Compound & Space group & Functional & Volume [Å³ per atom] \\
\hline
ordered In₀.₆₂₅Ga₀.₃₇₅ & C2/m & DFT-LDA & 22.3 \\